Calculated properties

CoSi<sub>2</sub> (Fm-3m), added Rh atom, kick-out configuration on an Co site by RPBE (remark: not checked against measurements) => relative formation energy of Rh (most stable site = 0) under extreme Co-rich conditions, at which a native defect forms at no energy cost 0.02 eV, relative formation energy of Rh (most stable site = 0) under extreme Si-rich conditions, at which a native defect forms at no energy cost 0.92 eV, ΔE<sub>f</sub> relative to the most stable Rh site (midpoint chemical potentials) 0.47 eV